Computed values

FeHf5Mn4 in P4/mmm, (110) surface, 8.8 Å thick layer
functional: DFT (PBEsol)
WF: 4.40 eV

PtSrZn in P4/nmm, (100) surface, 6.5 Å thick layer
functional: DFT (PBEsol)
WF: 3.40 eV

Cu2Pt3W in P4/mmm, (110) surface, 3.9 Å thick layer
functional: r2SCAN meta-GGA
WF: 5.10 eV

Al2CaZn4 in I4/mmm, (101) surface, 12.3 Å thick layer
functional: optB88-vdW
WF: 4.54 eV

Sb2Sr2Te, film with its surfaces parallel to the (101) planes, ≈12-Å-thick layer with the outermost Sb substituted by Nb, indices in the ordered crystal's lattice basis
functional: DFT (PBEsol)
WF: 2.86 eV

Ca2Rh2Zn in C2/c, (100) surface, 14.1 Å thick layer
functional: r2SCAN meta-GGA
WF: 3.02 eV

Y3PdAl5 in P-62m, (10-10) surface, 18.1 Å film
functional: r2SCAN meta-GGA
WF: 3.39 eV

IrCo in I41/amd, (001) surface, 7.4 Å film
functional: HISS
remark: doubtful
WF: 4.99 eV

AsNi3S, film with its surfaces parallel to the (010) planes, ≈13-Å-thick layer with the outermost S substituted by O, indices in the ordered crystal's lattice basis
functional: r2SCAN meta-GGA
WF: 4.78 eV

AuSbSn in P2_13, (001) surface, 13.3 Å thick layer
functional: DFT-LDA
WF: 4.61 eV

N4Ti2VZr in R-3m, (11-20) surface, 7.5 Å thick layer
functional: HSE06 hybrid DFT
WF: 2.73 eV

AgCu9 in C2/m, (010) surface, 3.6 Å film
functional: r2SCAN meta-GGA
WF: 4.65 eV

InNTi2 MAX phase, (11-20) surface, 7.6 Å thick layer
functional: HSE06 hybrid DFT
WF: 3.38 eV

In2IrLa in Cmcm, (001) surface, 4.1 Å thick layer
functional: r2SCAN+SOC
WF: 3.85 eV

GaSc2Zn in Fm-3m, (110) surface, 7.0 Å thick layer
functional: WC
WF: 3.46 eV

Au3Pd2Sn2 in C2/m, (010) surface, 8.7 Å thick layer
functional: WC
WF: 4.50 eV